When ScTaC2 in Pmmn (-2% uniaxial strain along [100]) is calculated with DFT (r2SCAN), the a-axis lattice constant is 3.139 angstrom, the b is 4.541 angstrom, the unit-cell edge length c is 6.509 angstrom, the mass density is 8.946 g/cm³, the mean nearest-neighbor separation is 2.212 angstrom and the minimum distance from Sc to its nearest neighbors is 2.274 angstrom.
We ran DFT (LDA) on Na3CrH6 in C2/m (-1.5% (001) biaxial strain) and found that its maximum spin magnetic moment on a single atom is 2.864 μ_B.
When Ba2Cd2Sb2O in I4/mmm is calculated with SevenNet-l3i5 (machine-learned potential) (remark: without LO-TO splitting), the top zone-centre optical mode is 226 cm⁻¹.
When Mn6IrCo in P4/mmm is calculated with DFT (r2SCAN), the a-axis lattice constant is 4.994 angstrom, the unit-cell edge length c is 3.502 angstrom, the mass density is 11.04 g/cm³ and the mean nearest-neighbor separation is 2.413 angstrom.
When TiAu2In in P4/mmm is calculated with PBEsol+SOC, the D(E) averaged from about 0.2 eV below to about 0.2 eV above EF is 0.584 states/eV per atom, the maximum spin magnetic moment on a single atom is 0.605 μ_B and the maximum absolute site-resolved orbital moment m_orb is 0.029 μ_B.
We ran DFT (r2SCAN) on MgRh4Al3 in I4/mmm and found that its D(E) averaged from about 0.4 eV below to about 0.4 eV above EF is 0.183 states/eV per atom and its relative energy E_rel (reference: P4/mmm ordering) is 3.295 meV atom⁻¹.
We ran DFT-PBEsol on VCu3 in P63/mmc (remark: not the ground state; without LO-TO splitting) and found that its top zone-centre optical mode is 276 cm⁻¹.
When NaBrF6 in R-3m is calculated with DFT-PBEsol, the lowest optical-branch frequency at the BZ center (negative for an imaginary mode) is -111.8 cm⁻¹, the average high-frequency dielectric constant is 2.318, the orientationally averaged refractive index in the long-wavelength limit is 1.522 and the signed birefringence (nε − nω) is -0.016.
When GeHfO3 in Pm-3m is calculated with TM, the formation energy per atom is -2.23 eV atom⁻¹.
When Pd8Sn2Bi in C2/m (+0.8% uniaxial strain parallel to [100]) is calculated with PET-OMAD-S (machine-learned potential), the volume is 16.5 Å3/atom.
When LaPtAu2 in C2/c (at 3 GPa) is calculated with DFT (r2SCAN), the volume is 21.1 Å3/atom.
We ran r2SCAN+D3(BJ) on C11H7N in P21 (+0.75% biaxial strain in the (001) plane) and found that its conduction-band effective mass is 3.10 mₑ.
When HfSn3S6Se2 in P3m1 (+3% (10-10) biaxial strain) is calculated with PET-OMAD-S+D3(BJ) (machine-learned potential), the volume is 22.7 Å3/atom.
We ran DFT (r2SCAN) on Ag2Pt2Ga in Immm (keeping the Mg2Pt2Ga lattice) and found that its D(E) averaged from about 0.2 eV below to about 0.2 eV above EF is 0.235 states/eV per atom.
When InGaAl2BP5 in Cm is calculated with mBJ, the theoretical lowest direct bandgap is 1.388 eV.
When BeCdPb2As4 in I-4 is calculated with DFT (r2SCAN), the a-axis lattice constant is 5.928 angstrom, the unit-cell edge length c is 12.08 angstrom, the mass density is 6.538 g/cm³, the mean nearest-neighbor separation is 2.440 angstrom, the minimum distance from Cd to its nearest neighbors is 2.635 angstrom and the longest Cd bond length in the first coordination shell is 2.635 angstrom.
We ran DFT-PBEsol on PtNi4 in I4/m (+0.8% (001) biaxial strain) and found that its (001) out-of-plane strain is -1.007 %.
When In4Te2SeS in R3m ((0001) biaxial strain, ε∥ = +2.25%, ε⊥ = 0) is calculated with r2SCAN+D3(BJ), the energy relative to the unstrained structure is 7.997 meV atom⁻¹ and the mean in-plane normal stress in the tension-positive convention is 1.712 GPa.
When VCoFe in P4/nmm is calculated with MACE-MPA-0 (machine-learned potential), the lowest optical-branch frequency at the BZ center (negative for an imaginary mode) is 118.5 cm⁻¹.
When SO2 in Aea2 is calculated with DFT (LDA), the theoretical lowest direct bandgap is 3.054 eV.
When AgPdAu2In in P3m1 is calculated with PET-OMat-S (machine-learned potential), the c44 is 7.08 GPa, the maximum zone-centre vibrational frequency of the computational cell is 172.7 cm⁻¹, the νH is 0.444, the polycrystalline longitudinal elastic wave velocity vl is 3.054 km/s, the vt (polycrystal) is 0.972 km/s and the elastic-constant Debye temperature TD is 121.2 K.
When V2Co in I4/mcm is calculated with hybrid DFT (HSE06), the volume is 12.2 Å3/atom.
We ran hybrid DFT (HSE06) on PbMgSSe in R-3m (ordering with R3m symmetry, 12% of pairs unlike) and found that its theoretical band gap Eg is 0.35 eV.
We ran DFT (LDA) on CN in Pnnm (at 4 GPa) and found that its volume is 6.1 Å3/atom.